| formula | space group | system | theory | remark | result |
|---|---|---|---|---|---|
| amorphous oxide with a metal composition of In:Ga:Zn = 2:1:3 | - | O atom (bonded to 2 In and 1 Zn; 3.47 Å from the defect) at an O vacancy holding one H (charge -1; as H on metal; the missing O was bonded to 3 In; nearest metals In at 2.1 Å, In at 2.6 Å, In at 2.6 Å, Ga at 2.6 Å and Ga at 3.1 Å) | DFT (r2SCAN) | not checked against measurements; a learned potential made the glass; the structure isn't a minimum in HSE06; it may ionize in a larger cell; metals trap two of the electrons, and in HSE06 such forms are almost never as stable as charge +1; without the cell's charged background, about 0.2 eV higher per unit of positive charge; with the core hole its sign may differ | initial-state chemical shift of the O 1s binding energy from its mean in the defect-free film -0.27 eV; initial-state O 1s core-level shift (CLS) from the same atom's binding energy in the pristine structure 0.07 eV |
| (101) surface of α-cristobalite SiO2 with a single-silanol density of 4.9 nm⁻² | - | surface O atom (bonded to Si, and to Hf of the adsorbate; 0.3 Å below the adsorbate-free surface's top heavy atom) beside the adsorbed product of the step O-Hf(OEt)3* → O-HfH(OEt)2* + MeCH=O (earlier: Hf(OEt)4 monomer binds at O-H and loses OEt as EtOH), θ = 0.61 nm⁻² | r2SCAN ΔSCF on r2SCAN+rVV10 geometries | its lab check passed, but had no case like this; the product may have lower forms | binding energy Eb of the oxygen 1s level with respect to the vacuum level of the surface without adsorbates (calibrated to one measured line) 536.74 eV; ΔEB(O 1s) relative to the substrate line -1.23 eV; initial-state part of BE(O 1s) − BE(substrate O 1s) -0.69 eV; final-state (screening) contribution to the O 1s binding energy shift from the substrate line -0.54 eV |
| zinc-blende SiGe | - | Si-site Au (Au_Si), an ordered alloy, charge 0, spin 1/2, about Cs symmetry, nucleus: Ge with 3 Si at 2.35 to 2.39 Å and 1 Au at 2.43 Å, 4.06 Å from the atom with the most spin | hybrid DFT (HSE06) | not the lowest state that a search found; the ground state is unsure; sensitive to the k-mesh; rough, as it's sensitive to the k-mesh; the isotropic part lacks core polarization | smallest-magnitude principal value of the ⁷³Ge hyperfine tensor -5.17 MHz; ⁷³Ge principal hyperfine coupling constant of intermediate magnitude -6.56 MHz; ⁷³Ge principal hyperfine coupling constant (largest in magnitude) -15.0 MHz |
| an extra Pd atom in amorphous MoN | - | relaxed from the largest voids, mean over sites | RPBE on r2SCAN geometries | not checked against measurements; a learned potential made the glass; an estimate, as the glass settled further at some sites; the glass settled further at some sites | formation energy in the Pd-rich limit (bulk Pd reference) 1.16 eV |
| indium zinc oxide (amorphous, 1 In per 2 Zn) | - | O atom (bonded to 2 In and 2 Zn; 2.49 Å from the defect) at an O vacancy with two H 4.1 and 4.2 Å away (charge 0; as two H on metals; the missing O was bonded to 4 In; the metals nearest to the vacant site are In at 2.3 Å, In at 2.6 Å, In at 2.6 Å, In at 2.8 Å and Zn at 3.0 Å) | DFT (r2SCAN) | not checked against measurements; a learned potential made the glass; with the core hole its sign may differ | initial-state chemical shift of the O 1s binding energy from its mean in the defect-free film -0.38 eV; initial-state O 1s core-level shift (CLS) from the same atom's binding energy in the pristine structure -0.48 eV |
| Mg_4 cluster supported on bare rutile TiO2(110) | - | no chemical reaction with the support | r2SCAN+rVV10 | this method missed its lab check; depends on the slab's thickness | total energy difference, heaped or upright configuration minus flat-lying configuration 0.79 eV |
| clean (0001) surface of hexagonal La2O3 | - | C atom (bonded to 3 F and C; one of 2 alike) of intact adsorbed hexafluoroacetylacetone (enol), θ = 0.83 nm⁻² | r2SCAN ΔSCF on r2SCAN+rVV10 geometries | not checked against measurements | initial-state part of the C 1s shift (relative to C bonded to 3 F and C in gaseous Hhfac, a mean over 2 such atoms) -1.04 eV |
| surface reaction MoCl4(ads) + SiH3(ads) → MoCl3(ads) + SiH3Cl(ads) on Si-terminated Mo5Si3(110) | - | - | r2SCAN+rVV10//rev-vdW-DF2 | this method puts whole depositions too far uphill; a bond is so stretched that an adsorbate may be little more than its pieces | ΔrE for separately adsorbed species -0.57 eV |
| H2* dissociation to 2 H* on CH2CHCH2/Rh(211) at a coverage of 2.8 CH2CHCH2/nm² | - | periodic surface cell of 1.07 square nanometres | optB88-vdW//rev-vdW-DF2 | the same calculation in rev-vdW-DF2 missed its lab check on clean surfaces' barriers; an adsorbed state may be short-lived; it may split as it lands; the barrier may be too high, as the path starts above the reactants' lowest state | reaction barrier measured from the adsorbed reactant 0.36 eV |
| the gas-phase dissociative electron attachment e⁻ + Y(OH)(OiPr)2 → Y(OH)(OiPr) + OiPr⁻ | - | - | ωB97M-V//ωB97X-D3(BJ) | not checked against measurements | thermochemical threshold at 0 K 3.14 eV |
| Nb(CH3)3Cl2* dissociation into Nb(CH2)(CH3)2Cl2* and H* on Si-terminated NbSi2(10-12) with 5.2 preadsorbed I atoms per nm² | - | 1.53 nm² surface supercell | r2SCAN+rVV10//rev-vdW-DF2 | the same calculation in rev-vdW-DF2 missed its lab check on clean surfaces' barriers | reaction barrier measured from the adsorbed reactant 1.29 eV; ETS − E(gas-phase reactant) 0.60 eV |
| S-doped 2H-MoTe2 (P63/mmc, 6.25% of Te sites substituted, 1.6×10²¹ cm⁻³) | - | layered bulk, neutral dopants in a periodic supercell, undoped r2SCAN+rVV10 lattice parameters, without SOC | r2SCAN on r2SCAN+rVV10 geometries | not checked against measurements | shift of the valence band maximum on doping, referenced to the host atomic cores 0.070 eV; fraction of spectral weight preserved at the valence band edge 93 %; S contribution to the valence band maximum 4.0 % |
| reaction H2* → 2 H* on Ru/Si-terminated CsCl-type RuSi(110) precovered with 14.4 Si per nm² | - | periodic surface cell of 0.97 square nanometres | optB88-vdW//rev-vdW-DF2 | the same calculation in rev-vdW-DF2 missed its lab check on clean surfaces' barriers | reaction barrier measured from the adsorbed reactant 0.91 eV; ETS − E(gas-phase reactant) 0.84 eV |
| MgZnSe2 | P-4m2 | Gd on Mg's site, an ordered alloy | r2SCAN+rVV10 | - | shortest Gd–Se bond length, q = +1 2.73 angstrom; Gd dopant offset from the lattice site at q = +1 0.02 angstrom |
| interstitial B near the Si4O5N2/Si(001) interface | - | 0.5 Å into the amorphous Si4O5N2 from interface 2, bonded to 1 O + 2 Si at charge +1, bonded to 1 N + 1 O + 1 Si at charge -1, Fermi level at the VBM of Si, against α-rhombohedral B | DFT (r2SCAN) | one site in one model; not checked against measurements | ΔEf, charge state 0 2.56 eV |
| reaction Ru(acac)2(CO)2* → Ru(acac)(CO)2* + acac* on Ru(10-15) precovered with 5.9 Al per nm² | - | 1.69 nm² cell, acac: acetylacetonate | rev-vdW-DF2 | this method missed its lab check on clean surfaces' barriers; the barrier may be too high, as the path starts above the reactants' lowest state; the clean surface was searched harder than the layer; an earlier saddle may be higher; the clean surface's value is doubtful; it binds differently on the clean surface | transition-state energy relative to that on the clean surface, both referenced to the gas phase -0.70 eV |
| transition state in the aqueous oxidation of the Ge-Ge bond of Ge(GeH3)2(OH)-GeH3 (a cluster model of germanium) by peracetic acid | - | 3 further explicit waters, etchant at 1 mol/L, one-step oxidation; at this point: 2 Ge-O bonds form, Ge-Ge breaks, O-O breaks and H transfer | ωB97M-V/SMD//B3LYP-D4 | - | Wiberg bond order (WBO) of the germanium–germanium bond to the leaving group 0.75; IAO-derived charge of the germanium center 0.53 e; IAO partial charge of the leaving germanium atom 0.32 e; Ge-O WBO (bond being formed) 0.36 |
| interstitial H near the interface of HfO2 on GaN(0001) | - | 1.0 Å into the amorphous HfO2 from interface 1, the Ga face, (0001), of GaN against HfO2, bonded to 1 O at charge +1, bonded to 2 Hf at charge -1 | DFT (r2SCAN) | one site in one model; one charge is only metastable; the H stays a proton, with its electrons on the stack's own atoms; the same calculation in HSE06 missed its lab check | (+1/0) charge transition level above the VBM of GaN 3.19 eV |
| bare Co(0001) surface | - | ordered monolayer of the phosphonic acid C12H11O3P (R-PO(OH)2 → RPO3H* + ½ H2, R = biphenyl-4-yl), packing density 3.81 molecules/nm², 2 per supercell | BEEF-vdW on rev-vdW-DF2 geometries | not checked against measurements | SAM formation energy per molecule vs the unfunctionalized surface and gas-phase precursor (negative if exothermic) -1.67 eV; substrate work function before coating 5.14 eV |
| dimerized silicon (100)-(2×1) with one Si–H bond per dimer atom | - | reaction Si-H* + Al(NMe2)3 → Si-Al(NMe2)2* + HNMe2 (ligand exchange on a hydrogen-ended surface), computational cell spanning 1.18 nm^2 | r2SCAN+rVV10 | its k-points omit Γ, so the gap may be too wide | highest occupied orbital energy E_HOMO of the unreacted slab (vacuum level at zero) -5.26 eV; energy of the slab's lowest unoccupied state relative to the vacuum level before reaction -3.56 eV; post-reaction HOMO level of the slab relative to E_vac (any gaseous by-product removed) -4.89 eV |
| HfO2 | Pca2_1 | Hf-site Sc adjacent to O-site F (Sc_Hf–F_O), net charge -1, electron spin 1/2, host O site with 3 bonds to Hf averaging 2.10 Å, symmetry close to C1 | DD-PBE0 on HSE06 geometries | this charge is never the stable one; the electron may be partly the host's own | net spin magnetization summed over all F sites 0.08 electrons; net spin magnetization summed over all Hf sites 0.61 electrons; net spin magnetization summed over all O sites 0.31 electrons; net spin magnetization summed over all Sc sites 0.01 electrons |
| P63mc GaN containing 1.2×10²¹ cm⁻³ of F_N substitutional defects (2.78% of N sites) | - | neutral dopants repeated periodically, r2SCAN lattice constants of the undoped host, site symmetry m (Cs), SOC neglected | TASK on r2SCAN geometries | not checked against measurements; another form is close in energy, and other methods may prefer it; one dopant per cell can't show mixed charge states | free-carrier-to-dopant ratio n_free/N_dop (carriers in host bands) 0.00 |
| rhombohedral perovskite AlLaO3 | - | H interstitial defect adjacent to O-site F (H_i–F_O), net charge 0 e | DFT (r2SCAN) | - | Bader partial charge q on one lanthanum atom lying 4.9 Å from the defect center 2.14 e; Bader partial charge q on one oxygen atom lying 5.3 Å from the defect center -1.54 e |
| transition state of the gas-phase reaction CoCp(CO)2 + Si(OCH3)(OSiH3)3 → Co(CH3O)(CO)2 + Si(OSiH3)3(cyclo[CHCHCHCHCH]) | - | singlet path, step 2 of 2; second reactant: a molecular model of a methoxy group; surface modeled: silica | ωB97X-D3(BJ) | - | magnitude of the imaginary vibrational frequency 63 cm-1; net Hirshfeld charge on the first reactant moiety 0.24 e |
| the aqueous cleavage of the Si-N bond of Si(OH)3-N(CH3)SiH3 (a cluster model of SiCN) by F⁻ | - | 3 further explicit waters, etchant at 1 mol/L, associative path | ωB97M-V/SMD//B3LYP-D4 | this method missed its lab check; ωB97M-V's Si-N barriers are far below those from measured etch rates | activation free energy at 25 °C (largest rise from the reactants or any earlier minimum) 61.6 kJ/mol; log10 of the per-bond transition state theory rate in s⁻¹ at 25 °C in 1 M etchant 2.0; Eyring log(k2/M⁻¹ s⁻¹) per bond at 25 °C and infinite dilution 2.0 |
| the gas-phase dissociative electron attachment e⁻ + Zr(NMe2)3(O2CH) → Zr(NMe2)3 + O2CH⁻ | - | - | PBE0-D3(BJ)//ωB97X-D3(BJ) | not checked against measurements | thermochemical threshold at 0 K 2.12 eV |
| α-MoO3 | Pnma | Se on O's site, on the 4c site with 1 Mo neighbours at a mean 1.67 Å | r2SCAN+rVV10 | - | shortest Se–Mo bond length, q = 0 2.17 angstrom; Se dopant offset from the lattice site at q = 0 0.24 angstrom |
| reaction Co(acac)3(g) + 2 SiHCl3(g) + 21/2 H2(g) → CoSi2(s) + 2 CH3CCH(g) + 9/2 C2H4(g) + 6 HCl(g) + 6 H2O(g) | - | acac: acetylacetonate | optB88-vdW//rev-vdW-DF2 | this method missed its lab check, putting depositions too far uphill | reaction energy without zero-point or thermal corrections 8.17 eV; reaction free energy at 200 °C with each gas at 1 bar 4.01 eV; reaction free energy at 300 °C with each gas at 1 bar 2.98 eV; reaction free energy at 400 °C with each gas at 1 bar 1.99 eV |
| N dangling bond + F, backed by two Si, near the interface of Si3N4 on polar Al0.25Ga0.75N faces | - | a-Si3N4/Al0.25Ga0.75N(000-1) N-face, interface 2, 4.6 Å into the a-Si3N4 | hybrid DFT (HSE06) | one site in one model | net magnetic moment (spin only) in charge state 0 0.00 Bohr magnetons; minimum bond length at the F atom (F–N bond), charge state 0 1.441 angstrom; IAO charge of the F atom, charge state 0 -0.23 e |
| F migration (outward) at ZrSi2(021) (Si termination) | - | axes c < a < b, 1.6 F atoms/nm², from its most stable site 2.58 to 5.16 Å deep to that up to 2.58 Å deep | r2SCAN+rVV10 + harmonic transition-state theory on rescaled rev-vdW-DF2 geometries and vibrations | not checked against measurements; the saddle leads to a state with a displaced host atom | base-10 logarithm of the rate constant in s⁻¹ at 200 °C 8.6; base-10 logarithm of the rate constant in s⁻¹ at 300 °C 9.3; base-10 logarithm of the rate constant in s⁻¹ at 400 °C 9.9 |
| As2Se3 | C2/m | interstitial Ni | r2SCAN+rVV10 with HSE06 band edges | a lower state may be missing; less sure for a partly filled d or f shell; a charge may not be stable; this method missed its lab check | E(+2/+1) - E_VBM 0.38 eV; E_CBM - E(+2/+1) 0.68 eV |
| CoCl2(10-14) + 1 CoCl2 unit | - | reaction Co* + en(g) → Co(en)* (en = ethylenediamine) at the added Co atom (originally bonded to 4 Cl), in-plane supercell area: 1.49 nm2 | r2SCAN+rVV10 | not checked against measurements | ligand uptake energy (negative = exothermic) -2.48 eV |